{"formula": "amorphous In-Ga-O with In:Ga = 1:2", "case": "In atom (bonded to 6 O at 2.02 to 2.43 Å), melt-quench model no. 3, without defects", "xc": "LAK on r²SCAN geometries", "remark": "such values missed their lab check, which had only other elements; a learned potential made the glass", "quadrupole coupling C_Q of ¹¹⁵In [MHz]": -225}
{"formula": "amorphous 2:1:1 indium-gallium-zinc oxide", "case": "In atom (bonded to 6 O at 2.03 to 2.42 Å), melt-quench model no. 8, without defects", "xc": "r²SCAN with semicore states", "remark": "such values missed their lab check, which had only other elements; a learned potential made the glass; the sign means little, as η is near 1", "quadrupole coupling C_Q of ¹¹⁵In [MHz]": 364}
{"formula": "amorphous In-Ga-O with In:Ga = 3:1", "case": "In atom (bonded to 5 O; 3.48 Å from the defect) at interstitial H (charge +1; as a hydroxyl; nearest metals In at 2.7 Å, In at 2.7 Å, In at 2.8 Å, Ga at 3.1 Å and In at 3.5 Å)", "xc": "LAK on r²SCAN geometries", "remark": "such values missed their lab check, which had only other elements; a learned potential made the glass", "quadrupole coupling C_Q of ¹¹⁵In [MHz]": -172}
{"formula": "amorphous In-Zn-O with In:Zn = 5:1", "case": "In atom (neighbours O at 2.03, 2.03, 2.16, 2.21 and 2.30 Å; nearest metal In at 3.11 Å; 2.54 Å from the defect) at interstitial H (charge +1; as a hydroxyl; nearest metals In at 2.5 Å, In at 2.6 Å, In at 2.7 Å, In at 2.8 Å and Zn at 2.9 Å)", "xc": "DFT (r2SCAN)", "remark": "such values missed their lab check, which had only other elements; a learned potential made the glass", "quadrupole coupling C_Q of ¹¹⁵In [MHz]": -326, "field-gradient asymmetry η": 0.49}
{"formula": "amorphous In-Zn-O with In:Zn = 1:2", "case": "In atom (bonded to 5 O; 3.49 Å from the defect) at an O vacancy holding one H (charge -1; as H on metal; the missing O was bonded to 2 In and 2 Zn; nearest metals Zn at 1.9 Å, In at 2.1 Å, Zn at 2.4 Å, In at 2.5 Å and Zn at 2.9 Å)", "xc": "HSE06 on r²SCAN geometries", "remark": "such values missed their lab check, which had only other elements; a learned potential made the glass; it may ionize in a larger cell; metals trap two of the electrons, and in HSE06 such forms are almost never as stable as charge +1; includes a lasting rearrangement of the glass", "quadrupole coupling C_Q of ¹¹⁵In [MHz]": -246}
{"formula": "amorphous In-Ga-O with In:Ga = 2:1", "case": "In atom (bonded to 6 O at 2.10 to 2.24 Å), melt-quench model no. 3, without defects", "xc": "LAK on r²SCAN geometries", "remark": "such values missed their lab check, which had only other elements; a learned potential made the glass", "quadrupole coupling C_Q of ¹¹⁵In [MHz]": 118}
{"formula": "amorphous In-Ga-Zn oxide (In:Ga:Zn = 10:1:1)", "case": "In atom (bonded to 5 O; 3.28 Å from the defect) at interstitial H (charge -1; as H on metal; nearest metals In at 1.8 Å, Zn at 2.7 Å, In at 2.9 Å, In at 3.3 Å and Ga at 3.3 Å)", "xc": "HSE06 on r²SCAN geometries", "remark": "such values missed their lab check, which had only other elements; a learned potential made the glass; the structure isn't a minimum in HSE06; usually not the lowest form at this charge", "quadrupole coupling C_Q of ¹¹⁵In [MHz]": 185}
{"formula": "amorphous 2:3:1 indium-gallium-zinc oxide", "case": "In atom (bonded to 5 O and 1 H; to 6 O without the defect; 2.23 Å from the defect) at an O vacancy with one H 2.1 Å away (charge -1; as H on metal; the missing O was bonded to 1 In and 2 Ga; the metals nearest to the vacant site are Ga at 1.6 Å, Ga at 1.6 Å, In at 2.3 Å, Ga at 3.5 Å and Ga at 3.8 Å)", "xc": "LAK on r²SCAN geometries", "remark": "such values missed their lab check, which had only other elements; a learned potential made the glass; metals trap two of the electrons, and in HSE06 such forms are almost never as stable as charge +1", "quadrupole coupling C_Q of ¹¹⁵In [MHz]": 151}
{"formula": "amorphous 2:1:3 indium-gallium-zinc oxide", "case": "In atom (bonded to 5 O at 2.09 to 2.25 Å), melt-quench model no. 4, without defects", "xc": "r²SCAN with semicore states", "remark": "such values missed their lab check, which had only other elements; a learned potential made the glass; the sign means little, as η is near 1", "quadrupole coupling C_Q of ¹¹⁵In [MHz]": 172}
{"formula": "amorphous In-Zn-O with In:Zn = 2:1", "case": "In atom (bonded to 6 O; 2.49 Å from the defect) at an O vacancy holding one H (charge -1; as H on metal; the missing O was bonded to 3 In and 1 Zn; nearest metals In at 1.9 Å, In at 2.1 Å, In at 2.6 Å, Zn at 2.7 Å and In at 2.9 Å)", "xc": "HSE06 on r²SCAN geometries", "remark": "such values missed their lab check, which had only other elements; a learned potential made the glass; it may ionize in a larger cell; metals trap two of the electrons, and in HSE06 such forms are almost never as stable as charge +1", "quadrupole coupling C_Q of ¹¹⁵In [MHz]": -210}
{"formula": "amorphous 2:1:2 indium-gallium-zinc oxide", "case": "In atom (bonded to 5 O; to 6 O without the defect; 3.76 Å from the defect) at an O vacancy holding one H (charge +1; as H on metal; the missing O was bonded to 3 In and 1 Zn; nearest metals In at 1.8 Å, Zn at 2.0 Å, In at 2.2 Å, Ga at 3.5 Å and Zn at 3.7 Å)", "xc": "HSE06 on r²SCAN geometries", "remark": "such values missed their lab check, which had only other elements; a learned potential made the glass; includes a lasting rearrangement of the glass", "quadrupole coupling C_Q of ¹¹⁵In [MHz]": -380}
{"formula": "amorphous 3:2:1 indium-gallium-zinc oxide", "case": "In atom (bonded to 5 O and 1 H; to 6 O without the defect; 2.19 Å from the defect) at an O vacancy holding one H (charge -1; as H on metal; the missing O was bonded to 2 In and 1 Ga; nearest metals Ga at 1.9 Å, In at 2.3 Å, In at 2.3 Å, In at 3.3 Å and In at 3.5 Å)", "xc": "HSE06 on r²SCAN geometries", "remark": "such values missed their lab check, which had only other elements; a learned potential made the glass; it may ionize in a larger cell; metals trap two of the electrons, and in HSE06 such forms are almost never as stable as charge +1", "quadrupole coupling C_Q of ¹¹⁵In [MHz]": 177}
{"formula": "amorphous In-Zn oxide (In:Zn = 1:1)", "case": "In atom (bonded to 5 O; 3.85 Å from the defect) at an O vacancy holding one H (charge -1; as H on metal; the missing O was bonded to 1 In and 2 Zn; nearest metals Zn at 1.8 Å, In at 2.4 Å, Zn at 2.4 Å, In at 3.4 Å and Zn at 3.7 Å)", "xc": "DFT (r2SCAN)", "remark": "such values missed their lab check, which had only other elements; a learned potential made the glass; it may ionize in a larger cell; metals trap two of the electrons, and in HSE06 such forms are almost never as stable as charge +1", "quadrupole coupling C_Q of ¹¹⁵In [MHz]": 197, "field-gradient asymmetry η": 0.73}
{"formula": "a-InGaZnO4 (low density, 5.24 g/cc)", "case": "In atom (bonded to 4 O; 3.17 Å from the defect) at an O vacancy with one H 3.1 Å away (charge -1; as H on metal; the missing O was bonded to 1 In, 2 Ga and 1 Zn; the metals nearest to the vacant site are Zn at 1.6 Å, In at 2.0 Å, Ga at 2.3 Å, In at 3.2 Å and Ga at 3.4 Å)", "xc": "DFT (r2SCAN)", "remark": "such values missed their lab check, which had only other elements; a learned potential made the glass; it may ionize in a larger cell; metals trap two of the electrons, and in HSE06 such forms are almost never as stable as charge +1", "quadrupole coupling C_Q of ¹¹⁵In [MHz]": 244, "field-gradient asymmetry η": 0.38}
{"formula": "amorphous In-Ga-Zn oxide (In:Ga:Zn = 4:1:1)", "case": "In atom (bonded to 6 O; to 5 O without the defect; 2.52 Å from the defect) at interstitial H (charge +1; as a hydroxyl; nearest metals In at 2.5 Å, In at 2.5 Å, In at 2.8 Å, In at 3.0 Å and In at 3.3 Å)", "xc": "LAK on r²SCAN geometries", "remark": "such values missed their lab check, which had only other elements; a learned potential made the glass", "quadrupole coupling C_Q of ¹¹⁵In [MHz]": 269}
{"formula": "In2O3 with an amorphous structure", "case": "In atom (neighbours O at 2.04, 2.14, 2.18, 2.21 and 2.45 Å; H at 1.87 Å; nearest metal In at 3.27 Å; 1.87 Å from the defect) at an O vacancy holding one H (charge -1; as H on metal; the missing O was bonded to 3 In; nearest metals In at 1.7 Å, In at 1.9 Å, In at 2.2 Å, In at 3.3 Å and In at 3.7 Å)", "xc": "HSE06 on r²SCAN geometries", "remark": "such values missed their lab check, which had only other elements; a learned potential made the glass; the structure isn't a minimum in HSE06; it may ionize in a larger cell; metals trap two of the electrons, and in HSE06 such forms are almost never as stable as charge +1", "quadrupole coupling C_Q of ¹¹⁵In [MHz]": 314, "field-gradient asymmetry η": 0.73}
{"formula": "amorphous In-Ga-O with In:Ga = 1:1", "case": "In atom (bonded to 6 O at 2.05 to 2.57 Å), melt-quench model no. 8, without defects", "xc": "LAK on r²SCAN geometries", "remark": "such values missed their lab check, which had only other elements; a learned potential made the glass", "quadrupole coupling C_Q of ¹¹⁵In [MHz]": 283}
{"formula": "amorphous In-Ga-Zn oxide (In:Ga:Zn = 3:1:1)", "case": "In atom (bonded to 4 O at 1.99 to 2.10 Å), defect-free, quenched sample 6", "xc": "r²SCAN with semicore states", "remark": "such values missed their lab check, which had only other elements; a learned potential made the glass", "quadrupole coupling C_Q of ¹¹⁵In [MHz]": -289}
{"formula": "amorphous In-Ga-O with In:Ga = 1:5", "case": "In atom (with a share of the trapped electrons; neighbours O at 2.15, 2.17, 2.19 and 2.44 Å; H at 1.89 Å; nearest metal Ga at 2.66 Å; 1.74 Å from the defect) at an O vacancy holding one H (charge -1; as H on metal; the missing O was bonded to 1 In and 2 Ga; nearest metals Ga at 1.6 Å, In at 1.7 Å, Ga at 2.2 Å, Ga at 3.3 Å and In at 3.4 Å)", "xc": "HSE06 on r²SCAN geometries", "remark": "such values missed their lab check, which had only other elements; a learned potential made the glass; metals trap two of the electrons, and in HSE06 such forms are almost never as stable as charge +1; includes a lasting rearrangement of the glass", "quadrupole coupling C_Q of ¹¹⁵In [MHz]": -125, "field-gradient asymmetry η": 0.83}